MgO(111) (hydroxylated, initial bridging OH: 13.1 nm⁻², OH replaced by Br: 3.3 nm⁻²), 0.92 nm² cell
functional: r²SCAN+rVV10
shift of the vacuum level from the unmodified surface (against the potential deep in the slab): 2.92 eV

low-cristobalite SiO2(101) carrying 4.9 single silanol (≡Si–OH) sites per nm², etch step (*NH)SiF(CH3)2 + H2O(g) → *NH2 + SiF(CH3)2(OH)(g) (H2O breaking the last Si-N back bond), 1.63 nm² cell
functional: HSE06-D3(BJ)//r²SCAN+rVV10 with a ωB97M-V cluster correction
remark: not checked against measurements
adsorption energy before reaction (negative if bound): -0.52 eV
reaction energy (from the separated reactants to the separated products): 0.01 eV
reaction energy (from the separated reactants to the adsorbed products, before desorption): -0.64 eV
desorption energy of the gaseous product: 0.65 eV

a-Ga2O3, Ga atom (neighbours O at 1.89, 1.92, 1.93 and 2.17 Å; H at 1.59 Å; nearest metal Ga at 2.93 Å; 1.59 Å from the defect) at an O vacancy holding one H (charge -1; as H on metal; the missing O was bonded to 3 Ga; nearest metals Ga at 1.4 Å, Ga at 1.5 Å, Ga at 2.6 Å, Ga at 2.8 Å and Ga at 3.4 Å)
functional: r2SCAN meta-GGA
remark: such values missed their lab check; a learned potential made the glass; the structure isn't a minimum in HSE06; metals trap two of the electrons
quadrupole coupling C_Q of ⁷¹Ga: 39.2 MHz
field-gradient asymmetry η: 0.79

a bilayer of GaSe-type Ga2SSe (S-Ga-Ga-Se from the bottom) on HfS2 in AbC CaaC stacking, sites lettered from the bottom, anions in capitals, strained to a common lattice
functional: rev-vdW-DF2
remark: not checked against measurements; sensitive to the choice of valence shells
energy relative to AbC AbbA stacking: 72.02 meV per unit cell
interlayer spacing between the facing atomic planes: 3.609 Å